First-principles data

GGA-PBEsol gives V (space group Im$\bar{3}$m, no. 229) (+0.5% (110) biaxial strain) a density of states N(E) averaged over approximately E$_F$ ± 0.2 eV of 1.713 states/eV per atom, an average Fermi velocity of 4.074 10⁵ m/s, an E(ε) − E(0) of 0.288 meV atom⁻¹ and a half-trace of the in-plane stress tensor (compression negative) of 0.868 GPa.
GGA-PBE predicts that Ge$_3$C (space group P$\bar{4}$m2, no. 115) ([100], [001] shear strain component = +2.4%) has a density of states N(E) averaged over approximately E$_F$ ± 0.2 eV of 0.112 states/eV per atom, an E(ε) − E(0) of 2.494 meV atom⁻¹ and a shearing stress of 1.882 GPa.
WC gives LiHg$_3$Ga$_3$Bi (space group P4mm, no. 99) (at the lattice parameters of LiTl$_3$Ga$_3$Bi) a density of states N(E) averaged over approximately E$_F$ ± 0.2 eV of 0.403 states/eV per atom.
WC predicts that MgPt (space group P2$_1$3, no. 198) (-1.5% biaxial strain parallel to (001), zero out-of-plane strain) has a density of states N(E) averaged over approximately E$_F$ ± 0.2 eV of 0.399 states/eV per atom.
LAK predicts that InGaNAs (space group R3m) (+1.5% shear strain between [0001] and [1-100]) (remark: doubtful: the k-mesh, or the interpolation on it, may be too coarse) has a density of states N(E) averaged over approximately E$_F$ ± 0.2 eV of 0.069 states/eV per atom.
optB88-vdW predicts that YGa$_3$ (space group Pm$\bar{3}$m, no. 221) (at the lattice parameters of YAl$_3$) has a density of states N(E) averaged over approximately E$_F$ ± 0.2 eV of 0.421 states/eV per atom, a Voigt–Reuss–Hill shear modulus of 36.30 GPa, a modulus of elasticity (Hill average) of 92.66 GPa, a stiffness matrix element C11 of 117.0 GPa, a stiffness matrix element C12 of 44.95 GPa and a stiffness matrix element C44 of 36.47 GPa.
GGA-PBEsol gives AlB2-type NbB$_2$ (at 5 gigapascals) a density of states N(E) averaged over approximately E$_F$ ± 0.2 eV of 0.335 states/eV per atom and an average Fermi velocity of 8.302 10⁵ m/s.
GGA-PBEsol predicts that Ti2PdCu (space group Pmm2) has a density of states N(E) averaged over approximately E$_F$ ± 0.2 eV of 1.057 states/eV per atom and an average Fermi velocity of 2.502 10⁵ m/s.
PW91 gives MoN (space group P6$_3$/mmc, no. 194) a density of states N(E) averaged over approximately E$_F$ ± 0.2 eV of 0.368 states/eV per atom.
LDA predicts that RhTe$_2$ (space group P$\bar{3}$m1, no. 164) (at the lattice parameters of CoTe$_2$) has a density of states N(E) averaged over approximately E$_F$ ± 0.2 eV of 0.483 states/eV per atom and an average Fermi velocity of 7.367 10⁵ m/s.
GGA-PBEsol gives FeCoS$_2$ (space group R$\bar{3}$m, no. 166) a density of states N(E) averaged over approximately E$_F$ ± 0.2 eV of 0.954 states/eV per atom, an average Fermi velocity of 1.910 10⁵ m/s, a near-E$_F$ spin polarization of -58.74 % and a highest spin moment of any atom of 2.887 μB.
GGA-PBE predicts that Sr$_2$RuNbO$_6$ (space group C2/m, no. 12) (uniaxial ε_[010] = +2%, ε$_⊥$ = 0) has a density of states N(E) averaged over approximately E$_F$ ± 0.2 eV of 0.318 states/eV per atom, a near-E$_F$ spin polarization of -83.89 % and a highest spin moment of any atom of 0.800 μB.
LDA gives YTi$_2$S$_4$I (space group P4/mmm, no. 123) a density of states N(E) averaged over approximately E$_F$ ± 0.2 eV of 0.490 states/eV per atom.
LDA gives Sb$_3$GaPAs$_3$ (space group Pmm2, no. 25) a density of states N(E) averaged over approximately E$_F$ ± 0.2 eV of 0.227 states/eV per atom, a Voigt–Reuss–Hill shear modulus of 23.25 GPa and a modulus of elasticity (Hill average) of 61.00 GPa.
r²SCAN gives Hf4NbN5 (space group R-3m) a density of states N(E) averaged over approximately E$_F$ ± 0.2 eV of 0.311 states/eV per atom.
GGA-PBE gives IrNi$_3$Ge$_2$Si$_2$ (space group Pm, no. 6) (+1% (001) biaxial strain) a density of states N(E) averaged over approximately E$_F$ ± 0.2 eV of 0.298 states/eV per atom, an E(ε) − E(0) of 2.031 meV atom⁻¹ and a half-trace of the in-plane stress tensor (compression negative) of 2.431 GPa.
GGA-PBEsol gives antiperovskite La3InN (space group Pm-3m) a density of states N(E) averaged over approximately E$_F$ ± 0.2 eV of 0.518 states/eV per atom, a Voigt–Reuss–Hill shear modulus of 46.94 GPa, a modulus of elasticity (Hill average) of 116.4 GPa, a stiffness matrix element C11 of 146.7 GPa, a stiffness matrix element C12 of 38.64 GPa and a stiffness matrix element C44 of 42.71 GPa.
LDA predicts that ZrWSi$_2$ (space group P$\bar{6}$m2, no. 187) has a density of states N(E) averaged over approximately E$_F$ ± 0.2 eV of 0.732 states/eV per atom and an average Fermi velocity of 4.118 10⁵ m/s.
LDA gives GeSb$_2$S$_4$ (space group R$\bar{3}$m, no. 166) a density of states N(E) averaged over approximately E$_F$ ± 0.2 eV of 0.404 states/eV per atom.
GGA-PBEsol gives La$_3$InSi (space group Pm$\bar{3}$m, no. 221) a density of states N(E) averaged over approximately E$_F$ ± 0.2 eV of 1.103 states/eV per atom, a Voigt–Reuss–Hill shear modulus of 22.70 GPa, a modulus of elasticity (Hill average) of 57.44 GPa, a stiffness matrix element C11 of 99.75 GPa, a stiffness matrix element C12 of 11.30 GPa and a stiffness matrix element C44 of 14.02 GPa.
PBEsol+D3(BJ) gives AgBiGe2P4 (space group I-4) (+2% biaxial strain in the (001) plane) a density of states N(E) averaged over approximately E$_F$ ± 0.2 eV of 0.172 states/eV per atom.
PBE+D3(BJ) gives In4PAsSb2 (space group R3m) (-1.5% biaxial strain in the (0001) plane, other dimensions held) (remark: doubtful) a density of states N(E) averaged over approximately E$_F$ ± 0.2 eV of 0.048 states/eV per atom.
optB86b-vdW predicts that AuGa$_3$ (space group Fm$\bar{3}$m, no. 225) has a density of states N(E) averaged over approximately E$_F$ ± 0.2 eV of 0.321 states/eV per atom and an average Fermi velocity of 11.13 10⁵ m/s.
GGA-PBEsol gives Ga-I (-3% (001) biaxial strain) a density of states N(E) averaged over approximately E$_F$ ± 0.2 eV of 0.207 states/eV per atom, an E(ε) − E(0) of 13.85 meV atom⁻¹ and a half-trace of the in-plane stress tensor (compression negative) of -3.927 GPa.
GGA-PBEsol predicts that AuZn (space group Fd$\bar{3}$m, no. 227) (at the lattice parameters of LiZn) has a density of states N(E) averaged over approximately E$_F$ ± 0.2 eV of 0.219 states/eV per atom and an average Fermi velocity of 14.90 10⁵ m/s.
GGA-PBEsol predicts that MnTe (space group P6$_3$/mmc, no. 194) (at 2 gigapascals) (remark: doubtful) has a density of states N(E) averaged over approximately E$_F$ ± 0.2 eV of 0.518 states/eV per atom.
rSCAN gives MnP-type NiSi (space group Pnma) a density of states N(E) averaged over approximately E$_F$ ± 0.2 eV of 0.272 states/eV per atom.
LDA gives CdSiSe2 (space group P-6m2) (-1% uniaxial strain along [0001]) a density of states N(E) averaged over approximately E$_F$ ± 0.2 eV of 0.284 states/eV per atom, an E(ε) − E(0) of 0.558 meV atom⁻¹ and an axial stress under uniaxial loading (tensile positive) of -0.599 GPa.
LDA gives InNaO (space group P4/mmm, no. 123) (-2.4% (001) biaxial strain) a density of states N(E) averaged over approximately E$_F$ ± 0.2 eV of 0.202 states/eV per atom, an average Fermi velocity of 6.022 10⁵ m/s, an E(ε) − E(0) of 7.279 meV atom⁻¹ and a half-trace of the in-plane stress tensor (compression negative) of -3.365 GPa.
LDA predicts that Co5Ag2Cu (space group P3m1) has a density of states N(E) averaged over approximately E$_F$ ± 0.2 eV of 0.893 states/eV per atom, a near-E$_F$ spin polarization of -58.23 % and a highest spin moment of any atom of 1.561 μB.
GGA-PBE predicts that Zr$_2$CN (space group R$\bar{3}$m, no. 166) (+1.5% biaxial strain parallel to (0001), zero out-of-plane strain) has a density of states N(E) averaged over approximately E$_F$ ± 0.2 eV of 0.263 states/eV per atom, an average Fermi velocity of 7.885 10⁵ m/s, an E(ε) − E(0) of 9.721 meV atom⁻¹ and a half-trace of the in-plane stress tensor (compression negative) of 8.133 GPa.
GGA-PBE predicts that body-centered cubic Ag has a density of states N(E) averaged over approximately E$_F$ ± 0.2 eV of 0.289 states/eV per atom, an average Fermi velocity of 13.64 10⁵ m/s and an energy relative to the face-centred cubic (fcc) structure of 24.68 meV atom⁻¹.